Calculated properties

When bcc Rb is calculated with revPBE, the compression modulus is 2 GPa. In experiments on it, the bulk modulus is 2.6 GPa (cubic, 298 K).
We ran PET-OMat-S (machine-learned potential) on ordered PbS0.2Te0.8 (#139) and found that its compression modulus is 39 GPa.